Simulation summary

[PBEsol (partly with r2SCAN force constants) + T-matrix and Boltzmann transport] cubic carbon in Fd-3m, Sr_C center, charge +1, 3 unpaired electrons, no free-carrier scattering, 1e20 defects/cm³, 300 K, relaxation-time approximation (remark: the same calculation in r2SCAN missed its lab check on dopants that give free carriers; leaves out scattering by the defect's spin or reorientation; from a small supercell, whose images affect the defect strongly): 50% accumulation frequency of the lattice thermal conductivity = 11 THz, MFP at the 50% point of the phonon thermal conductivity accumulation function = 130 nm